Calculated properties

compound	case	functional	remark	lower bound on the uptake rate on Ru(0001) relative to that on Ta2O5 at 150 °C, as log10	upper limit of log10 of the uptake rate on Ru(0001) over that on Ta2O5 at 150 °C
bare Ru(0001) versus amorphous Ta2O5 with 4.7 OH per nm²	initial uptake of bis(ethylcyclopentadienyl)ruthenium after the inhibitor aniline (100 Pa; a layer with a one-molecule gap in each cell wherever it stays), precursor at 10 Pa	transition-state theory on rev-vdW-DF2//r2SCAN+rVV10 (no better than guessing on published processes)	this method missed its lab check on sticking probabilities; first steps on ideal surfaces, not a film's selectivity; one patch of a glass that a learned potential made; the limits are for a further step that takes 1 s or no time; the slab has a lower form; this approach missed its lab check on selectivity; uptake on Ru(0001) may be too high; uptake on Ta2O5 is rough	12.6	24.5